Computed values

GGA-PBEsol run on TiSSe, point defect P_S in a sheet, substitution level 1/12 (remark: doubtful) finished: substitution energy = 2.0 eV